{"compound": "rhombohedral As₂GaIn₄Sb₃(112̄0) surface", "space_group": "R3m", "system": "d_slab = 4.5 Å", "method": "revPBE+D3(BJ)", "remark": "doubtful: it includes the strain energy of another functional's geometry", "surface energy [J/m2]": 0.51}
{"compound": "hexagonal C₂SiZr(101̄0) surface", "space_group": "P6₃mc", "system": "d_slab = 8.5 Å", "method": "PBEsol", "surface energy [J/m2]": 1.31}